First-principles data

Task: estimate the ωB97M-V//r²SCAN+rVV10 result for the etch step (*O)3Si(OH) + HF(g) → (*O)2SiF(OH) + *OH (HF breaking the Si-O back bond, with a neighbouring group of the surface as the proton's relay) on silanol-terminated alpha-cristobalite SiO2 (101) surface, 4.9 OH nm⁻², all single silanols (cell area 1.63 nm²) (remark: r2SCAN+rVV10 missed its lab check on barriers; a lower path may exist).
Answer: intrinsic activation energy (relative to the adsorbed reactant) 2.17 eV, ΔE_TS (relative to the separated reactants) 1.54 eV and activation energy of the reverse reaction 1.30 eV

Q: What does ωB97M-V//r²SCAN+rVV10 give for the reaction GeH4(g) + Cl* → H* + GeH3Cl(g) (exchange with a surface group; the two bonds swap partners) at a surface Si atom on Si(001)-(2×1):Cl at an in-plane strain of −1.5% (surface supercell of 2.29 nm²) (remark: not checked against measurements)?
A: The activation barrier from the adsorbed state is 1.76 eV, the energy of the transition state above the separated reactants is 1.59 eV and the ΔE‡_rev (adsorbed products) is 1.41 eV.